a freestanding HfO2 membrane with (101) faces and 8 cation layers, derived from the polar oIII polymorph (Pca2_1) (polar axis c, with 2 × (F⁻ added on the positive face and O replaced by F on the negative face) per 36 Å² cell) was studied in r2SCAN+rVV10 (remark: not checked against measurements; it may have no barrier to the lower form; only metastable), where its mid-film polar off-centering as a proportion of bulk, measured along the bulk off-centering direction equals 168 %, its magnitude of the lateral cation–anion polar displacement at the film's mid-thickness equals 0.293 Å and its cation off-centering with respect to the anion sublattice in the middle of the film, toward the positive face equals 0.389 Å.
Within r2SCAN+rVV10, a freestanding Hf0.5Zr0.5O2 membrane with (101) faces and 10 cation layers, derived from the polar oIII polymorph (Pca2_1) (polar axis c, Hf and Zr in alternate planes, bare) (remark: not checked against measurements) is found to have a mid-film polar off-centering as a proportion of bulk, measured along the bulk off-centering direction of 56 %, a magnitude of the lateral cation–anion polar displacement at the film's mid-thickness of 0.169 Å and a cation off-centering with respect to the anion sublattice in the middle of the film, toward the positive face of 0.057 Å.